Simulation summary

Compound & Symmetry & Theory & Average volume per atom [Å³/atom] \\
\hline
Si5C3 & R3m & r²SCAN+D3(BJ)-ATM & 12.3 \\